DFT results

formula  space group  case  theory  near-Fermi-level density of states (DOS, window half-width ≈ 0.2 eV) [states/eV per atom]  near-EF spin polarization [%]  max. atomic spin moment ms [μB]  energy relative to the unstrained structure [meV/atom]  stress in shear [GPa]
Co₃Fe₄Ni  P4/mmm  sheared by +2.25% between the [100] and [001] axes  DFT-PBEsol  0.952  -69.02  2.763  2.438  3.121